Simulation summary

Within r2SCAN+rVV10, hexagonal ZrN (P-62m, hexagonal) is found to have a density of states within about 0.2 eV of the Fermi level of 0.653 states/eV per atom.

When Al0.2Ga0.8Sb (alloy, F-43m) is measured, the band gap is 0.94 eV (300 K, cast ingot, p-type 8.6e17 to 2.8e18 cm-3, optical). tetragonal AlGa4Sb5 (I-4m2, tetragonal) was studied in HSE, where its theoretical band gap equals 0.9 eV.

Within r²SCAN, tetragonal AuLa3 (P4/mmm, tetragonal) is found to have a density of states within about 0.2 eV of the Fermi level of 1.444 states/eV per atom, a mean Fermi velocity of 2.983 10⁵ m/s, a Drude plasma energy (mean over directions) of 4.248 eV, a Drude plasma energy (in the basal plane) of 4.435 eV, a Drude plasma energy (along c) of 3.845 eV and a resistivity times mean free path, ρλ (mean over directions) of 10.93 10⁻¹⁶ Ω m².

Within PET-OMat-S (machine-learned potential), rhombohedral SnGe4 (R3m, rhombohedral) (uniaxially strained by +1.6% along [0001]) (remark: without LO-TO splitting) is found to have a highest zone-center phonon of 258 cm⁻¹.

Within GGA-PBEsol, tetragonal GaCdPt2 (P4/mmm, tetragonal) is found to have a volume of 16 Å³ per atom.

Within GGA-PBEsol, orthorhombic SnCa2Se2S (Imm2, orthorhombic) is found to have a volume of 25 Å³ per atom.

trigonal AgPd2S3 (P-3m1, trigonal) was studied in r²SCAN, where its volume equals 18 Å³ per atom.

Within GFN1-xTB (tight binding), tetragonal Ge2SiC (P-4m2, tetragonal) (uniaxially strained by +1.5% along [110]) is found to have a volume of 18 Å³ per atom.